Calculated properties

Within PBE, the (001) face of NaLuO₂ [I4₁/amd] (7.5 Å film) is found to have a ⟨d_NN⟩ of 2.185 Å, an extent of the slab's atomic coordinates along the surface normal of 5.669 Å and a min. internuclear distance of 2.069 Å. Within PBEsol, the (100) face of TiCuAl₂ [Pmn2₁] (4.1 Å film) is found to have a ⟨d_NN⟩ of 2.515 Å, an extent of the slab's atomic coordinates along the surface normal of 2.413 Å and a min. internuclear distance of 2.496 Å. A freestanding sheet of Mo₂ReS₃Se₃ [Cm] (2 layers) was studied in PBE+D3(BJ) (remark: doubtful: the cell may not be fully relaxed), where its ⟨d_NN⟩ equals 2.436 Å. The (100) face of LiTiO₂ [I4₁/amd] (10.2 Å film) was studied in PBE, where its ⟨d_NN⟩ equals 1.995 Å, its extent of the slab's atomic coordinates along the surface normal equals 8.458 Å and its min. internuclear distance equals 1.895 Å. The (11-20) face of InAlBi₂ [R-3m] (6.4 Å film) was studied in PBE, where its ⟨d_NN⟩ equals 2.930 Å, its extent of the slab's atomic coordinates along the surface normal equals 5.287 Å and its min. internuclear distance equals 2.744 Å. The (0001) face of InCu₃O₂ [R-3m] (6.5 Å film) was studied in PBE, where its ⟨d_NN⟩ equals 1.939 Å, its extent of the slab's atomic coordinates along the surface normal equals 4.050 Å and its min. internuclear distance equals 1.842 Å. The (11-20) surface of ScInAlN3 [P3m1] (6.2 Å film) was studied in PBEsol, where its ⟨d_NN⟩ equals 2.011 Å, its extent of the slab's atomic coordinates along the surface normal equals 4.876 Å and its min. internuclear distance equals 1.901 Å. Within r2SCAN, the (11-20) face of Mg₃SSe₂ [P3m1] (4.1 Å film) is found to have a ⟨d_NN⟩ of 2.418 Å, an extent of the slab's atomic coordinates along the surface normal of 2.692 Å and a min. internuclear distance of 2.330 Å. Within PBE, the (010) surface of CuSe2 [Pnnm] (12.5 Å film) is found to have a ⟨d_NN⟩ of 2.442 Å, an extent of the slab's atomic coordinates along the surface normal of 11.18 Å and a min. internuclear distance of 2.405 Å. The (100) face of C54-titanium disilicide (4.8 Å film) was studied in PBE, where its ⟨d_NN⟩ equals 2.461 Å, its extent of the slab's atomic coordinates along the surface normal equals 3.469 Å and its min. internuclear distance equals 2.438 Å. The (11-20) face of Ca₂SbCl [P3m1] (4.6 Å film) was studied in PBEsol, where its ⟨d_NN⟩ equals 2.783 Å, its extent of the slab's atomic coordinates along the surface normal equals 2.620 Å and its min. internuclear distance equals 2.692 Å. The (100) face of MgTaNbO₆ [P-42₁m] (7.1 Å film) was studied in r2SCAN, where its ⟨d_NN⟩ equals 1.907 Å, its extent of the slab's atomic coordinates along the surface normal equals 6.785 Å and its min. internuclear distance equals 1.792 Å. The (100) surface of SbSe3 [P4/mmm] (11.6 Å film) was studied in PBEsol, where its ⟨d_NN⟩ equals 2.710 Å, its extent of the slab's atomic coordinates along the surface normal equals 8.870 Å and its min. internuclear distance equals 2.522 Å. Within PBEsol, the (11-20) face of Li₂Pt [P6/mmm] (6.3 Å film) is found to have a ⟨d_NN⟩ of 2.416 Å, an extent of the slab's atomic coordinates along the surface normal of 4.165 Å and a min. internuclear distance of 2.284 Å. Within PBE, the (10-11) face of rhombohedral nickel subsulfide (12.2 Å film) is found to have a ⟨d_NN⟩ of 2.230 Å, an extent of the slab's atomic coordinates along the surface normal of 10.23 Å and a min. internuclear distance of 2.198 Å. Within r2SCAN, the (10-10) surface of Mg2Sc [P63/mmc] (11.1 Å film) is found to have a ⟨d_NN⟩ of 3.161 Å, an extent of the slab's atomic coordinates along the surface normal of 9.139 Å and a min. internuclear distance of 3.114 Å. Within PBEsol, a (010) film of CoFe (about 12 Å thick ({110} on the underlying cubic axes), with W for the outermost Fe) is found to have a ⟨d_NN⟩ of 2.406 Å, a geometric thickness (center to center of the outermost atoms) of 10.23 Å and a separation between a replacement atom and the closest atom in the rest of the thin film of 2.416 Å. Within PBEsol, a (110) film of NiFe (about 10 Å thick, with Mn for the outermost Fe) is found to have a ⟨d_NN⟩ of 2.450 Å, a geometric thickness (center to center of the outermost atoms) of 9.095 Å and a separation between a replacement atom and the closest atom in the rest of the thin film of 2.495 Å. The (11-20) face of ZnSiSb₂ [R3m] (6.4 Å film) was studied in PBE, where its ⟨d_NN⟩ equals 2.577 Å, its extent of the slab's atomic coordinates along the surface normal equals 5.059 Å and its min. internuclear distance equals 2.414 Å. Within PBE+D3(BJ), a freestanding sheet of Ga₂TeSe [R3m] (1 layer) is found to have a ⟨d_NN⟩ of 2.519 Å, a geometric thickness (center to center of the outermost atoms) of 4.919 Å and an a-axis lattice constant of 3.933 Å. Within r2SCAN, the (110) face of AuIn₄ [Ccce] (8.5 Å film) is found to have a ⟨d_NN⟩ of 2.833 Å, an extent of the slab's atomic coordinates along the surface normal of 6.984 Å and a min. internuclear distance of 2.789 Å. Within PBEsol, the (110) surface of Fe5Co2Ni3 [P2/m] (8.5 Å film) is found to have a ⟨d_NN⟩ of 2.388 Å, an extent of the slab's atomic coordinates along the surface normal of 7.897 Å and a min. internuclear distance of 2.333 Å. Within PBEsol, the (11-20) face of Zr₂CN [R-3m] (6.5 Å film) is found to have a ⟨d_NN⟩ of 2.152 Å, an extent of the slab's atomic coordinates along the surface normal of 4.801 Å and a min. internuclear distance of 2.137 Å. Within PBEsol, a (0001) film of Al2O3 (about 9 Å thick, with Sc for the outermost Al) is found to have a ⟨d_NN⟩ of 1.846 Å, a geometric thickness (center to center of the outermost atoms) of 7.818 Å and a separation between a replacement atom and the closest atom in the rest of the thin film of 1.883 Å. The (11-20) face of trigonal barium disilicide (10.2 Å film) was studied in PBE, where its ⟨d_NN⟩ equals 2.748 Å, its extent of the slab's atomic coordinates along the surface normal equals 8.836 Å and its min. internuclear distance equals 2.379 Å. Within PBEsol, a (0001) film of CO2 (about 8 Å thick, with S for the outermost O) is found to have a ⟨d_NN⟩ of 1.411 Å, a geometric thickness (center to center of the outermost atoms) of 8.876 Å and a separation between a replacement atom and the closest atom in the rest of the thin film of 1.599 Å. Within PBEsol, the (100) surface of Pt2GaSb [Pmn21] (3.8 Å film) is found to have a ⟨d_NN⟩ of 2.542 Å, an extent of the slab's atomic coordinates along the surface normal of 3.045 Å and a min. internuclear distance of 2.508 Å. The (100) face of orthorhombic platinum silicide (5.6 Å film) was studied in r2SCAN, where its ⟨d_NN⟩ equals 2.365 Å, its extent of the slab's atomic coordinates along the surface normal equals 4.583 Å and its min. internuclear distance equals 2.350 Å. The (110) face of zinc-blende aluminum nitride (4.7 Å film) was studied in PBE, where its ⟨d_NN⟩ equals 1.832 Å, its extent of the slab's atomic coordinates along the surface normal equals 3.118 Å and its min. internuclear distance equals 1.799 Å. Within PBEsol, a (101) film of AgO (about 8 Å thick, with Se for the outermost O) is found to have a ⟨d_NN⟩ of 2.134 Å, a geometric thickness (center to center of the outermost atoms) of 8.548 Å and a separation between a replacement atom and the closest atom in the rest of the thin film of 2.416 Å. Within PBEsol, the (010) face of FeNiB₂ [P2₁/m] (7.5 Å film) (remark: doubtful) is found to have a ⟨d_NN⟩ of 1.918 Å, an extent of the slab's atomic coordinates along the surface normal of 5.936 Å and a min. internuclear distance of 1.759 Å. The (11-20) face of WZ indium phosphide (8.4 Å film) was studied in r2SCAN, where its ⟨d_NN⟩ equals 2.517 Å, its extent of the slab's atomic coordinates along the surface normal equals 6.662 Å and its min. internuclear distance equals 2.493 Å.